Simulation summary

compound	symmetry	system	theory	remark	result
AlB2-type TaB2	-	-	WC	-	average DOS within approximately ±0.2 eV of the Fermi level 0.330 states/eV per atom; average vF 8.841 10⁵ m/s
Nb3Se4S2	-	ultrathin sheet	PBE	-	average DOS within approximately ±0.2 eV of the Fermi level 0.604 states/eV per atom
CoRuAl2	P4/mmm	under 6 GPa pressure	TPSS	-	average DOS within approximately ±0.2 eV of the Fermi level 0.473 states/eV per atom; average vF 4.492 10⁵ m/s
NiAgSn2Al2	P-6m2	lattice fixed to that of SbAgSn2Al2	r2SCAN	doubtful	average DOS within approximately ±0.2 eV of the Fermi level 0.529 states/eV per atom
Ta	Fm-3m	-	PBE	-	average DOS within approximately ±0.2 eV of the Fermi level 1.228 states/eV per atom; average vF 5.523 10⁵ m/s
HfTiGe2Si2	C2	-	r2SCAN	-	average DOS within approximately ±0.2 eV of the Fermi level 0.322 states/eV per atom
Au	Im-3m	-	LDA	doubtful	average DOS within approximately ±0.2 eV of the Fermi level 0.282 states/eV per atom
SrRuO3	Pm-3m	on the lattice of SrFeO3	PBEsol	doubtful	average DOS within approximately ±0.2 eV of the Fermi level 0.684 states/eV per atom
VZn2Al	P4/mmm	(100)-plane biaxial strain: -2%	LDA	-	average DOS within approximately ±0.2 eV of the Fermi level 0.311 states/eV per atom; average vF 4.622 10⁵ m/s; elastic strain energy 9.708 meV per atom; mean in-plane normal stress in the tension-positive convention -6.262 GPa
ordered Hf0.5Ti0.5Se2	-	ultrathin sheet, uniaxial strain εxx = +4%, x ∥ shortest lattice vector	PW91+SOC	doubtful	average DOS within approximately ±0.2 eV of the Fermi level 0.107 states/eV per atom
Li2CdSn	P-6m2	-	r2SCAN	-	average DOS within approximately ±0.2 eV of the Fermi level 0.449 states/eV per atom; average vF 9.129 10⁵ m/s
TiGe	Fm-3m	-	LDA	-	average DOS within approximately ±0.2 eV of the Fermi level 0.310 states/eV per atom; average vF 3.645 10⁵ m/s; Hill shear modulus 34.07 GPa; Hill-averaged Young's modulus 93.96 GPa; elastic stiffness coefficient c11 299.9 GPa; elastic stiffness coefficient c12 43.93 GPa
Nb2RhGa	Pmmm	-	PBEsol	-	average DOS within approximately ±0.2 eV of the Fermi level 0.607 states/eV per atom; average vF 4.831 10⁵ m/s
CdIn2GeO6	P-6m2	under 7.5 GPa pressure	r2SCAN	-	average DOS within approximately ±0.2 eV of the Fermi level 0.072 states/eV per atom
WReS4	P-6m2	lattice fixed to that of WReSe4	LDA	-	average DOS within approximately ±0.2 eV of the Fermi level 0.445 states/eV per atom
TiTa3Mo4	Cmm2	-	PBEsol	-	average DOS within approximately ±0.2 eV of the Fermi level 0.911 states/eV per atom
Ta2MoVC4	C2/m	under biaxial strain of +2% in the (001) plane, other dimensions fixed	r2SCAN	-	average DOS within approximately ±0.2 eV of the Fermi level 0.394 states/eV per atom; elastic strain energy 19.45 meV per atom; mean in-plane normal stress in the tension-positive convention 14.24 GPa
L12 Pt3Zn	Pm-3m	-	PBE+SOC	-	average DOS within approximately ±0.2 eV of the Fermi level 0.900 states/eV per atom
HfW2MoN4	P-3m1	(11-20)-plane biaxial strain: -1.2%	PBEsol	-	average DOS within approximately ±0.2 eV of the Fermi level 0.344 states/eV per atom; elastic strain energy 7.161 meV per atom; mean in-plane normal stress in the tension-positive convention -9.185 GPa
Si4C3Ge	Amm2	uniaxial strain ∥ [010]: +2.4%, transverse dimensions constant	r2SCAN	-	average DOS within approximately ±0.2 eV of the Fermi level 0.097 states/eV per atom; elastic strain energy 6.701 meV per atom; uniaxial stress (+ tensile, − compressive) 7.017 GPa
delafossite PtCoO2	-	(0001)-plane biaxial strain: -2.25%	optB88-vdW	doubtful	average DOS within approximately ±0.2 eV of the Fermi level 0.209 states/eV per atom
Fe3Ni5Zn2	P4/mmm	(001)-plane biaxial strain: +1.5%	PBEsol	-	average DOS within approximately ±0.2 eV of the Fermi level 0.635 states/eV per atom; spin polarization near EF -41.31 %; maximum atom-resolved spin moment 2.720 μB
MnPtGa	P63/mmc	(0001)-plane biaxial strain: -2.4%	TPSS	-	average DOS within approximately ±0.2 eV of the Fermi level 0.549 states/eV per atom; spin polarization near EF -36.48 %; maximum atom-resolved spin moment 3.213 μB
ZrAl2Sn	Pmm2	+2% uniaxial strain along [100]	PBE	-	average DOS within approximately ±0.2 eV of the Fermi level 0.435 states/eV per atom; elastic strain energy 3.117 meV per atom; uniaxial stress (+ tensile, − compressive) 2.300 GPa
HfMoN2	P-6m2	lattice fixed to that of HfZrN2	SCAN	-	average DOS within approximately ±0.2 eV of the Fermi level 0.641 states/eV per atom
BaCo2Bi2O	P4/mmm	(001)-plane biaxial strain: -2.25%	PBEsol	-	average DOS within approximately ±0.2 eV of the Fermi level 1.064 states/eV per atom; spin polarization near EF -32.28 %; maximum atom-resolved spin moment 1.263 μB
ThHg2	P63/mmc	-	optB88-vdW	-	average DOS within approximately ±0.2 eV of the Fermi level 0.427 states/eV per atom
ZnSiAs2	P3m1	-	PBEsol	-	average DOS within approximately ±0.2 eV of the Fermi level 0.234 states/eV per atom; average vF 3.807 10⁵ m/s
Sr2ZrNbO6	P4/mmm	-	PBE	-	average DOS within approximately ±0.2 eV of the Fermi level 0.219 states/eV per atom
LiAlNb2O6	Pmm2	at 4 GPa	LAK	-	average DOS within approximately ±0.2 eV of the Fermi level 0.280 states/eV per atom
SbGaSeTe2	R3m	-	LDA	-	average DOS within approximately ±0.2 eV of the Fermi level 0.196 states/eV per atom; elastic stiffness coefficient c11 58.61 GPa; elastic stiffness coefficient c12 52.57 GPa; elastic stiffness coefficient c13 23.75 GPa; elastic stiffness coefficient c33 42.88 GPa; elastic stiffness coefficient c44 -3.92 GPa
HfSe2	P63/mmc	-	PBE+SOC	doubtful	average DOS within approximately ±0.2 eV of the Fermi level 0.162 states/eV per atom